Computed values

* hexagonal FeNb4S8 (P63/mmc): r2SCAN meta-GGA mean Bader basin volume (Fe) 10.1 Å³, mean Bader basin volume (Nb) 13.0 Å³, mean Bader basin volume (S) 21.7 Å³